## Ga4TeSeS2 in P3m1, no. 156
PBE+D3(BJ) results
density: 4.660 g/cm³
mean distance to the nearest neighbour: 2.449 Å
lattice constant a: 3.775 Å
lattice constant c: 31.73 Å
mean distance from the Ga site to its 4 nearest neighbours: 2.468 Å

## AgAuSn in I4/mmm, no. 139
MACE-MPA-0 (machine-learned potential) results
lowest optical phonon at the zone centre (negative if imaginary): 39.41 cm⁻¹

## PtNi2 in I4/mmm, no. 139, +0.8% uniaxial strain along [110]
DFT (PBE) results
lattice constant a: 2.692 Å
lattice constant c: 10.48 Å
density: 13.67 g/cm³
mean distance to the nearest neighbour: 2.522 Å
shortest distance from Ni to its first shell of neighbours: 2.466 Å
longest distance from Ni to its first shell of neighbours: 2.692 Å

## ZrPtS2Se2 in Pm
DFT (PBE) results
calculated smallest direct gap: 0.647 eV